{"compound": "Ca2Pt2Cd", "system": "slab model of the (010) surface, with a thickness of about 9 Å", "method": "HSE", "remark": "doubtful", "work function [eV]": 3.28}
{"compound": "H3CdSeBr3", "space_group": "P1", "method": "r2SCAN+D3(BJ)", "computed band gap [eV]": 2.99}